[DFT (PBEsol)] Zr3TaC2N2 (R-3m), (11-20) surface, 4.8 Å film: surface energy per unit area = 3.37 J/m^2
[r2SCAN+SOC] Ti₄IrAu (P4/mmm), (101) surface plane, film thickness 11.6 Å (remark: doubtful: it includes the strain energy of another functional's geometry): surface energy per unit area = 2.30 J/m^2
[DFT (PBEsol)] Ti5GaSb2 (I4/mcm), (101) surface, 4.6 Å film: surface energy per unit area = 1.66 J/m^2
[DFT (r2SCAN)] La₂Pt₂In (P4/mbm), (100) surface plane, film thickness 11.8 Å: surface energy per unit area = 1.25 J/m^2
[DFT (PBEsol)] BaLaTe₂ (R3̄m), (101̄0) surface plane, film thickness 4.0 Å: surface energy per unit area = 0.76 J/m^2
[hybrid DFT (HSE06)] Sc₂Pd₂Ge (C2/c), (100) surface plane, film thickness 8.5 Å (remark: doubtful: it includes the strain energy of another functional's geometry): surface energy per unit area = 1.54 J/m^2
[DFT (PBEsol)] La₈PtAu₂ (C2/m), (110) surface plane, film thickness 15.0 Å: surface energy per unit area = 0.93 J/m^2
[hybrid DFT (HSE06)] Cs2TiBr5I (I4mm), (100) surface, 11.5 Å film: surface energy per unit area = 0.07 J/m^2
[hybrid DFT (HSE06)] Sc₅CO₅ (C2/m), (100) surface plane, film thickness 9.4 Å (remark: doubtful: it includes the strain energy of another functional's geometry): surface energy per unit area = 2.54 J/m^2
[PBEsol+U] silver zinc phosphate (AgZnPO₄) (I4̄), (100) surface plane, film thickness 10.2 Å (remark: doubtful: it includes the strain energy of another functional's geometry): surface energy per unit area = 0.57 J/m^2
[DFT (LDA)] Bi2CuO4 (I4/mmm), (100) surface, 7.8 Å film (remark: doubtful: it includes the strain energy of another functional's geometry): surface energy per unit area = 1.02 J/m^2
[DFT (PBEsol)] Si₃C (Cmcm), (001) surface plane, film thickness 5.0 Å: surface energy per unit area = 1.56 J/m^2